{"formula": "HfZrMo₄O₁₆", "sg": "#5", "case": "+0.5% biaxial strain parallel to (001)", "xc": "GW (G₀W₀@r2SCAN)", "calculated minimum direct band gap [eV]": 4.684, "median of the energy distribution of optical transitions [eV]": 8.611}
{"formula": "BaSbAsO₆", "sg": "#162", "xc": "GW (G₀W₀@r2SCAN)", "calculated VBM–CBM gap [eV]": 5.37}
{"formula": "C₇H₈S", "sg": "#4", "xc": "HSE06+D3(BJ)", "calculated minimum direct band gap [eV]": 4.750}
{"formula": "CrRh₂Pb", "sg": "#139", "case": "cell parameters taken from CrRh₂Sn", "xc": "DFT-PBEsol", "avg. NN distance rNN [angstrom]": 2.710, "average Pb-site bond length (12 nearest neighbors) [angstrom]": 2.757}
{"formula": "Sr₂Ni₆Sn", "sg": "#12", "xc": "WC", "near-Fermi-level density of states (DOS, window half-width ≈ 0.2 eV) [states/eV per atom]": 0.981}
{"formula": "PtAlIn", "sg": "P4/nmm", "case": "+2.25% uniaxial strain along [100]", "xc": "rev-vdW-DF2", "near-Fermi-level density of states (DOS, window half-width ≈ 0.2 eV) [states/eV per atom]": 0.397, "uniaxial normal stress (compression negative) [GPa]": 2.065}
{"formula": "Ca₄Mg₂As₂BiSb", "sg": "#8", "xc": "DFT-HSE06", "calculated VBM–CBM gap [eV]": 1.56}
{"formula": "Hf4ZrSe8Te2", "sg": "P3m1", "case": "at 2 GPa", "xc": "DFT-HSE06", "calculated VBM–CBM gap [eV]": 0.00}
{"formula": "Ta₃VC₄", "sg": "#221", "case": "uniaxially strained by +1.6% along [001]", "xc": "PBEsol+DMFT", "calculated VBM–CBM gap [eV]": 0.00}
{"formula": "Zr₂Ta₄Mo₂Si₃Ge", "sg": "#5", "xc": "DFT-PBEsol", "near-Fermi-level density of states (DOS, window half-width ≈ 0.4 eV) [states/eV per atom]": 0.686}
{"formula": "Nb₁₅Co", "sg": "#65", "case": "uniaxially strained by +0.8% along [010]", "xc": "DFT-r2SCAN", "calculated VBM–CBM gap [eV]": 0.00}
{"formula": "In₂Al₇", "sg": "#162", "xc": "DFT-r2SCAN", "near-Fermi-level density of states (DOS, window half-width ≈ 0.2 eV) [states/eV per atom]": 0.351}
{"formula": "Ag₄MnNiGe₂S₈", "sg": "#38", "xc": "DFT-PBEsol", "magnetization M [μ_B/atom]": 0.35}
{"formula": "Mg2SnCdSe4", "sg": "C2/m", "case": "+0.75% biaxial strain in the (010) plane", "xc": "DFT-HSE06", "maximum distance from Se to its first-shell neighbors [angstrom]": 2.970, "lattice strain perpendicular to the (010) planes [%]": -0.582}
{"formula": "MgZnSe₂", "sg": "#31", "xc": "SG4", "calculated VBM–CBM gap [eV]": 1.85}
{"formula": "CoPtAgAl₃", "sg": "#139", "case": "cell parameters taken from CoNiAgAl₃", "xc": "DFT-PBEsol", "near-Fermi-level density of states (DOS, window half-width ≈ 0.4 eV) [states/eV per atom]": 0.390, "DOS spin polarization near EF [%]": -10.72, "maximum site-projected spin moment [μB]": 0.663}
{"formula": "HSbS2", "sg": "C2/m", "xc": "PET-OMat-S+D3(BJ) (machine-learned potential)", "ΔEf [eV per atom]": -0.29}
{"formula": "C₆H₁₂N₂PdS₄", "sg": "#2", "case": "-3% biaxial strain parallel to (100)", "xc": "r2SCAN+rVV10", "remark": "doubtful", "electron band mass [m₀]": 7.10}
{"formula": "CsPo", "sg": "#55", "case": "+2% biaxial strain parallel to (001)", "xc": "DFT-HSE06", "a-axis lattice constant [angstrom]": 6.458, "lattice parameter b [angstrom]": 12.11, "c-axis length [angstrom]": 5.181, "ρ [g cm⁻³]": 5.602, "avg. NN distance rNN [angstrom]": 3.468, "shortest Po–X distance (X in the first shell) [angstrom]": 2.980}
{"formula": "MnPd2In", "sg": "Fm-3m", "case": "+3% biaxial strain in the (001) plane", "xc": "DFT-r2SCAN", "average in-plane stress (σxx + σyy)/2 (tensile > 0) [GPa]": 1.753}
{"formula": "A15 Mo₃Pt", "sg": "#223", "case": "P = 5 GPa", "xc": "DFT-r2SCAN", "near-Fermi-level density of states (DOS, window half-width ≈ 0.2 eV) [states/eV per atom]": 0.997}
{"formula": "TiW₈", "sg": "#139", "xc": "EAM (force field)", "frequency of the lowest Γ-point optical mode (negative values denote imaginary frequencies) [1/cm]": 109.0}
{"formula": "SnGe₄S₅", "sg": "#71", "xc": "PET-MAD-S 1.6 (machine-learned potential)", "frequency of the lowest Γ-point optical mode (negative values denote imaginary frequencies) [1/cm]": -153.1}
{"formula": "Te2SeSO8", "sg": "Cm", "case": "+1% uniaxial strain along [010], other dimensions held", "xc": "DFT-r2SCAN", "calculated minimum direct band gap [eV]": 3.390}
{"formula": "Ba₂HfO₄", "sg": "#139", "case": "ε_biax = +1% in the (110) plane, all other strains zero", "xc": "DFT-PBEsol", "remark": "without LO-TO splitting", "highest optical phonon frequency at Γ [1/cm]": 530}
{"formula": "MnCu3Te4", "sg": "P-43m", "xc": "PET-OMat-S (machine-learned potential)", "Hill shear modulus [GPa]": 9.84, "Young's modulus (Voigt–Reuss–Hill average) [GPa]": 25.11, "single-crystal elastic constant C11 [GPa]": 29.75, "single-crystal elastic constant C12 [GPa]": 12.98, "single-crystal elastic constant C13 [GPa]": 13.08, "single-crystal elastic constant C33 [GPa]": 29.95}
{"formula": "GaBSi₄Sb₂", "sg": "#82", "xc": "WC", "near-Fermi-level density of states (DOS, window half-width ≈ 0.2 eV) [states/eV per atom]": 0.069}
{"formula": "CdSc₂SnO₆", "sg": "#146", "case": "uniaxially strained by +1% along [0001], zero transverse strain", "xc": "DFT-HSE06", "calculated minimum direct band gap [eV]": 4.238, "median of the energy distribution of optical transitions [eV]": 9.361}
{"formula": "PbZn₄S₅", "sg": "#139", "xc": "MACE-MPA-0 (machine-learned potential)", "ΔEf [eV per atom]": -0.40}
{"formula": "CaMn₃SiGe₃O₁₂", "sg": "#148", "xc": "PBEsol+SOC", "remark": "not the ground state; doubtful", "hole effective mass (harmonic mean over directions) [m₀]": 5.736}
{"formula": "YbH4P2", "sg": "I41/amd", "xc": "DFT-r2SCAN", "electron band mass [m₀]": 0.49}
{"formula": "Hf₃Co₄Ge₄", "sg": "#71", "xc": "SevenNet-l3i5 (machine-learned potential)", "ΔEf [eV per atom]": -0.61}